DFT results

NaCd2GaO4 (space group I-42m, #121)
functional: DFT (r2SCAN)
mass per unit volume: 5.455 g cm⁻³
average nearest-neighbor distance: 1.998 Å
cell parameter a: 5.215 Å
mean bond length between the Na site and its 4 nearest neighbours: 2.335 Å

KInTe2 (space group I-4m2)
functional: DFT (r2SCAN)
mass per unit volume: 4.610 g cm⁻³
average nearest-neighbor distance: 3.044 Å
cell parameter a: 4.389 Å
cell length c: 15.30 Å
mean bond length between the Te site and its 2 nearest neighbours: 2.818 Å

ZnCoP2O7 (space group P1, #1)
functional: DFT (PBEsol)
remark: doubtful
mass per unit volume: 4.044 g cm⁻³
cell parameter a: 4.561 Å
unit cell dimension b: 5.056 Å
cell length c: 5.675 Å

Hf3Se2Te4 (space group P-3m1, #164)
functional: rVV10
mass per unit volume: 7.558 g cm⁻³
average nearest-neighbor distance: 2.848 Å
cell parameter a: 3.925 Å
cell length c: 19.83 Å
mean bond length between the Hf site and its 6 nearest neighbours: 2.848 Å

NbW (space group Fd-3m, #227), -1% uniaxial strain along [001]
functional: DFT (r2SCAN)
mass per unit volume: 13.77 g cm⁻³
average nearest-neighbor distance: 2.788 Å
distance from tungsten to the closest atom in its first coordination shell: 2.788 Å
maximum first-shell W–neighbour separation r_max: 2.788 Å
mean transverse strain ε_trans: 0.312 %

Pd5Cu (space group P4/mmm, #123)
functional: DFT (PBEsol)
mass per unit volume: 11.74 g cm⁻³
average nearest-neighbor distance: 2.665 Å
cell parameter a: 2.732 Å
cell length c: 11.28 Å
mean bond length between the Cu site and its 12 nearest neighbours: 2.642 Å

Ba4Zn2As3P (space group Cm)
functional: hybrid DFT (HSE06)
mass per unit volume: 5.140 g cm⁻³
average nearest-neighbor distance: 2.831 Å
cell parameter a: 15.01 Å
unit cell dimension b: 6.541 Å
cell length c: 6.895 Å
conventional-cell β: 116.7 degrees

Zn6ZrO8 (space group Fm-3m, #225)
functional: DFT (r2SCAN)
mass per unit volume: 6.318 g cm⁻³
average nearest-neighbor distance: 2.121 Å
cell parameter a: 8.631 Å
mean bond length between the Zn site and its 6 nearest neighbours: 2.159 Å

Li2MgGeS2Se2 (space group C2, #5)
functional: DFT (r2SCAN)
mass per unit volume: 3.106 g cm⁻³
average nearest-neighbor distance: 2.339 Å
cell parameter a: 12.62 Å
unit cell dimension b: 5.596 Å
cell length c: 5.586 Å
conventional-cell β: 115.5 degrees

CaCoAlSi2 (space group I-4m2, #119)
functional: DFT (r2SCAN)
mass per unit volume: 3.745 g cm⁻³
average nearest-neighbor distance: 2.536 Å
cell parameter a: 3.928 Å
cell length c: 10.47 Å
mean bond length between the Co site and its 4 nearest neighbours: 2.411 Å

Hf3SnSe5Te3 (space group P3m1)
functional: r2SCAN+rVV10
mass per unit volume: 7.174 g cm⁻³
average nearest-neighbor distance: 2.755 Å
cell parameter a: 3.849 Å
cell length c: 25.83 Å
mean bond length between the Sn site and its 6 nearest neighbours: 2.806 Å

Ta2WMoP4 (space group Pmm2)
functional: DFT (r2SCAN)
mass per unit volume: 10.52 g cm⁻³
average nearest-neighbor distance: 2.485 Å
cell parameter a: 3.237 Å
unit cell dimension b: 3.276 Å
cell length c: 11.39 Å
mean bond length between the P site and its 6 nearest neighbours: 2.493 Å